Pm15ScSe8O48 (space group P1) was studied in DFT-r2SCAN, where its formation energy equals -2.49 eV/atom.
tetragonal Na4ZrSe4 (space group P42/nmc, #137) was studied in r²SCAN+rVV10, where its formation energy equals -1.36 eV/atom.